Within DFT (r2SCAN), HfPt3Al (C2/m) is found to have a magnitude of e²qQ/h at the Al site of 2.65 MHz and a highest Al NQR frequency of 0.762 MHz.
Within DFT (r2SCAN), La₅Ni₂In (I4/mcm) is found to have a magnitude of e²qQ/h at the In site of 83.6 MHz and a highest In NQR frequency of 13.9 MHz.
Within DFT (r2SCAN), Mn₂Pt₉Ga (P4/mmm) is found to have a magnitude of e²qQ/h at the Ga site of 1.04 MHz and a highest Ga NQR frequency of 0.522 MHz.
Within DFT (r2SCAN), MgPd2Ga8 (C2/m) is found to have a magnitude of e²qQ/h at the Pd site of 21.5 MHz and a highest Pd NQR frequency of 6.30 MHz.
Ba₃LaTi₄O₁₂ (P4/mmm) was studied in r2SCAN+U, where its magnitude of e²qQ/h at the Ti site equals 4.70 MHz and its highest Ti NQR frequency equals 0.999 MHz.
Na₄BaBi₂ (R-3m) was studied in r2SCAN+rVV10, where its magnitude of e²qQ/h at the Bi site equals 68.6 MHz and its highest Bi NQR frequency equals 11.4 MHz.
Rb₅AuOBr₂ (Cmcm) was studied in r2SCAN+rVV10, where its magnitude of e²qQ/h at the Br site equals 20.7 MHz and its highest Br NQR frequency equals 11.6 MHz.
Within r2SCAN+rVV10, CsCuPuSe₃ (Cmcm) is found to have a magnitude of e²qQ/h at the Cu site of 0.981 MHz and a highest Cu NQR frequency of 0.509 MHz.